Calculated properties

orthorhombic Zn₃Cd₂In₂S₈ [F222], -1.2% biaxial strain in the (001) plane / HSE06 / calculated minimum direct band gap: 2.330 eV / E_strained − E_unstrained: 1.465 meV/atom / ⟨σ∥⟩ (tension positive): -0.846 GPa
tetragonal In₅P₄Sb [I4̄m2] / HSE06 / calculated minimum direct band gap: 0.722 eV
tetragonal Rb₂SeI₄ [I4/mmm], on the lattice of K2SeI4 / optB88-vdW / calculated minimum direct band gap: 1.320 eV
monoclinic InAlSSe [Pm] / HISS / calculated minimum direct band gap: 2.379 eV